Formula	Space group	Case	Method	Remark	Result	experiment
tetragonal CaMnBi2(100) surface	P4/nmm	4.5 Å thick film	DFT (PBEsol)	not the ground state; doubtful	spin polarisation of the electronic states near the Fermi level -35.62 %	-
Z phase (NbCrN)	-	(100)-oriented surface, 7.5 Å thick film	DFT (PBEsol)	doubtful	spin polarisation of the electronic states near the Fermi level 15.65 %; maximum site-projected spin moment 1.622 μ_B	-
tetragonal CeNi2B2C(100) surface	I4/mmm	5.4 Å thick film	DFT (PBEsol)	-	spin polarisation of the electronic states near the Fermi level 49.13 %; maximum site-projected spin moment 0.670 μ_B	-
rock-salt NiO	-	-	DFT (PBE)	not the ground state	spin polarisation of the electronic states near the Fermi level 8.39 %; maximum site-projected spin moment 1.450 μ_B	ordered moment 2 μB (rock salt, for Ni)
MnMoN2	P63/mmc	-	DFT (LDA)	doubtful	spin polarisation of the electronic states near the Fermi level -3.70 %	-
Ag	-	substitutional Mn, 1 of 27 replaced	DFT (PBEsol)	-	spin polarisation of the electronic states near the Fermi level -5.68 %; total spin magnetic moment of the cell 4.706 μ_B; maximum site-projected spin moment 4.274 μ_B	-
cubic CrFeCoZn(110) surface	F-43m	4.1 Å thick film	DFT (PBEsol)	-	spin polarisation of the electronic states near the Fermi level 15.95 %; maximum site-projected spin moment 2.600 μ_B	-
CrMnSb2	Pnnm	-	LDA (VWN)	doubtful: the average over energy may be far from the value at the Fermi level itself, and can even change the other way	spin polarisation of the electronic states near the Fermi level -14.54 %	-
β-H2CoO2	-	2D sheet, 2-layer	rev-vdW-DF2	-	spin polarisation of the electronic states near the Fermi level -99.80 %; maximum site-projected spin moment 2.608 μ_B	-
L10 NiFe(110) surface	-	5.2 Å thick film	DFT (PBEsol)	doubtful	spin polarisation of the electronic states near the Fermi level -58.91 %	-
hexagonal Cu4Zn	P-6m2	Cu-site Fe (site 4 of 5), doped with 12.5% iron	DFT (PBEsol)	-	spin polarisation of the electronic states near the Fermi level -23.45 %	-
B2 CoFe(110) surface	Pm-3m	11.9 Å thick film	WC	doubtful	spin polarisation of the electronic states near the Fermi level -58.16 %	-
L11 NiCu(10-10) surface	R-3m	5.7 Å thick film	DFT (PBEsol)	doubtful	spin polarisation of the electronic states near the Fermi level -45.62 %	-
half-Heusler NiMnSb	F-43m	-	PW91	doubtful: the average over energy may be far from the value at the Fermi level itself, and can even change the other way	spin polarisation of the electronic states near the Fermi level 75.97 %	-
rhombohedral Mn4Si3Ge	R3	-	AM05	doubtful: the average over energy may be far from the value at the Fermi level itself, and can even change the other way	spin polarisation of the electronic states near the Fermi level -15.46 %	-
Al2Cu	-	(100) film, about 9 Å thick, with Co for the outermost Al	DFT (PBE)	doubtful	spin polarisation of the electronic states near the Fermi level -34.88 %	-
güggenite (MgCu2O3)	-	-	DFT (PBE)	doubtful	spin polarisation of the electronic states near the Fermi level 5.17 %	-
orthorhombic CoPd2Ni3(010) surface	Amm2	3.7 Å thick film	DFT (PBE)	-	spin polarisation of the electronic states near the Fermi level -73.61 %; maximum site-projected spin moment 2.055 μ_B	-
monoclinic NiPS4	C2/m	2D sheet, 1L	r2SCAN+rVV10	doubtful: differences from other cells or methods may come from unequal k-meshes, smearings or other settings	spin polarisation of the electronic states near the Fermi level 99.85 %	-
tetragonal CoAgAl2(110) surface	P4/mmm	4.0 Å thick film	DFT (PBEsol)	doubtful	spin polarisation of the electronic states near the Fermi level -10.53 %; maximum site-projected spin moment 0.509 μ_B	-
hexagonal PdNi(11-20) surface	P-6m2	4.1 Å thick film	DFT (PBE)	-	spin polarisation of the electronic states near the Fermi level -71.13 %; maximum site-projected spin moment 0.962 μ_B	-
tetragonal FeNi2(110) surface	I4/mmm	5.3 Å thick film	AM05	doubtful	spin polarisation of the electronic states near the Fermi level -69.96 %	-
α-Fe	-	substitutional Co, 1 of 32 replaced	DFT (LDA)	-	spin polarisation of the electronic states near the Fermi level 28.93 %; maximum site-projected spin moment 2.158 μ_B	-
tetragonal CeRuPO	P4/nmm	-	DFT (PBEsol)	-	spin polarisation of the electronic states near the Fermi level 58.92 %; maximum site-projected spin moment 0.484 μ_B	-